Calculated properties

ferroelectric orthorhombic hafnium dioxide, vacancy–F defect pair (VO–FO), charge 0, spin 1/2, on the O site with 3 Hf at a mean 2.10 Å and the O site with 4 Hf at a mean 2.18 Å, about C1 symmetry, nucleus: Hf with 7 O at 2.03 to 2.26 Å, 5.9 Å from the atom with the most spin
functional: PBEsol on HSE06 geometries
remark: hardly checked against measurements for such a metal; the electron may be partly the host's own; the orbital term is left out, and may be large; the isotropic part lacks core polarization
A_iso(¹⁷⁷Hf): 10.3 MHz
¹⁷⁷Hf anisotropic hyperfine parameter b (A∥ = a + 2b): 0.47 MHz